Simulation summary

compound & space group & system & method & remark & result \\
\hline
CaMgRh2Si2 & P-3m1 & - & GGA-PBEsol & - & cell volume per atom 17 A^3/atom \\
NiCu & Pm$\bar{3}$m & - & GGA-PBEsol & - & cell volume per atom 11 A^3/atom \\
BaGeS$_{2}$O$_{8}$ & R$\bar{3}$m & - & MACE-MPA-0 (machine-learned potential) & - & ΔH$_{f}$ -1.9 eV/atom \\
GeSe$_{2}$ & I$\bar{4}$2d & ε$_{biax}$ = -0.5% in the (110) plane & GGA-PBEsol & - & energy difference ΔE with respect to the unstrained lattice 0.150 meV per atom; average of the two in-plane principal stresses (tension taken as positive) -0.180 GPa \\
C$_{12}$H$_{8}$N$_{2}$Te$_{4}$ & P$\bar{1}$ & under 2 GPa pressure & HSE06+D3(BJ) & - & computed band gap E$_{g}$ 0.0 eV \\
InAl$_{6}$P$_{2}$As$_{5}$ & Imm2 & keeping the GaAl$_{6}$P$_{2}$As$_{5}$ lattice & GGA-PBEsol & doubtful & CBM effective mass 0.35 m₀ \\
CrTl & Fd$\bar{3}$m & - & HSE & - & magnetic moment per atom 0.0 μ_B/atom \\
La$_{2}$Rh$_{2}$PdSn$_{3}$ & Amm2 & - & GGA-PBEsol & - & cell volume per atom 23 A^3/atom \\